Computed values

wurtzite GaP by LMBJ => hole conductivity effective mass (directional harmonic mean) 0.352 m₀; vs measured: GaP (sphalerite, F-43m): hole mass = 0.67 m_e
C22H18O2 (P-1), pressurized to 4 GPa by LDA (remark: doubtful) => hole conductivity effective mass (directional harmonic mean) 3.030 m₀
AlGa3P2SbAs (P1), pressurized to 4 GPa by PBEsol => hole conductivity effective mass (directional harmonic mean) 0.172 m₀
Ga4Al4Se7S (P3m1) by mBEEF => hole conductivity effective mass (directional harmonic mean) 0.768 m₀
AlIn2P3 (Imm2) by r2SCAN => hole conductivity effective mass (directional harmonic mean) 0.268 m₀
SnBa2Te3 (C2/c), -1.5% (001) biaxial strain by PBEsol (remark: doubtful: two programs disagree under PBEsol) => hole conductivity effective mass (directional harmonic mean) 0.810 m₀
AlCdAgTe3 (Cm), (001)-plane biaxial strain: +1.6%, cell clamped out of plane by HSE06 (remark: doubtful) => hole conductivity effective mass (directional harmonic mean) 0.664 m₀
α-rhombohedral B by LDA => hole conductivity effective mass (directional harmonic mean) 0.295 m₀; vs measured: B (β-rhombohedral, R-3m): hole mass = 1.8 m_e